Calculated properties

Formula & Space group & System & Method & Remark & Work function [eV] \\
\hline
VW8Mo4 & R-3m & (10-11) surface, 3.8 Å film & HSE06 & - & 4.19 \\
HfZrSn (100) & P4/nmm & 8.2 Å film & r²SCAN & - & 3.95 \\
ScAgGe (11-20) & P-6m2 & 6.5 Å film & PBEsol & - & 4.26 \\
PdAsS (001) & P2_13 & 8.9 Å film & r²SCAN & - & 5.20 \\
Sr2As (100) & I4/mmm & 7.1 Å film & PBEsol & - & 2.62 \\
Y6CoCu5 & Immm & (001) surface, 14.4 Å film & HSE06 & - & 3.18 \\
LaScPt2Ge2 (10-10) & P-3m1 & 3.8 Å film & vdW-DF-C09 & - & 4.42 \\
ThSb & Pm-3m & (110) surface, 16.2 Å film & r²SCAN & - & 3.54 \\
Sc2Ag2C (11-20) & R-3m & 9.7 Å film & HSE06 & - & 2.93 \\
VNi2Ga (110) & P4/mmm & 5.6 Å film & PBEsol & - & 4.62 \\
YRhAu2 (100) & I4/mmm & 6.0 Å film & mTASK & - & 3.60 \\
MgPtIn & - & (110) thin film, about 11 Å thick, with Pb for the outermost In & r²SCAN & - & 4.06 \\
IrSiTe & P21/c & (001) surface, 11.6 Å film & HLE17 & - & 5.55 \\
HfNbTi2O8 (100) & Cmmm & 9.9 Å film & HSE06 & - & 4.54 \\
MnFe2Co (11-20) & P-6m2 & 7.3 Å film & r²SCAN & doubtful & 3.94 \\
TaWO4 (100) & Pmn2_1 & 4.1 Å film & r²SCAN & - & 2.95 \\
ScZrN2 (110) & P4/mmm & 11.3 Å film & PBEsol & - & 2.29 \\
BaNiSi (100) & P4/nmm & 6.0 Å film & HSE06 & - & 2.71 \\
PdAuSn6Sb2 (100) & C2 & 11.6 Å film & r²SCAN+SOC & doubtful: the cells may differ in a second way, such as a distortion that only some of them made, so their differences needn't come from the stated change & 4.21 \\
Pt4Ni (110) & I4/m & 12.9 Å film & LDA & - & 5.61 \\
Ti6PtTe2 (10-10) & P-62m & 6.2 Å film & HISS & - & 3.69 \\
SrNi2Si2N & I4/mmm & (100) surface, 7.6 Å film & PBEsol & - & 3.59 \\
TaMoSi2C4 & P3m1 & (11-20) surface, 6.3 Å film & PBEsol & - & 4.56 \\
Au3In3Sn2 (110) & Pmm2 & 7.1 Å film & r²SCAN & - & 4.33 \\
TiCo2Si & - & (110) thin film, about 8 Å thick & r²SCAN & doubtful & 4.34 \\
Zr3Zn4In2 (001) & C2/m & 14.7 Å film & PBEsol & - & 4.20 \\
PtNi5 (110) & P4/mmm & 5.5 Å film & PBEsol & - & 5.20 \\
Ti2Rh & I4/mmm & (110) surface, 6.4 Å film & HISS & - & 4.32 \\
MoGeO2 & R-3m & (11-20) surface, 4.2 Å film & HSE06 & - & 3.90 \\
YZrB4 (11-20) & P6/mmm & 8.0 Å film & PBEsol & - & 3.39 \\
TiAl3 & - & (111) film, about 11 Å thick, with Co for the outermost Al & HSE06 & - & 3.87 \\
Ru2Si (001) & C2/m & 21.7 Å film & HSE12s & - & 4.36 \\